DFT results

La2Ru2Al in Immm
functional: DFT-PBEsol
density of states within about 0.4 eV of the Fermi level: 0.705 states/eV per atom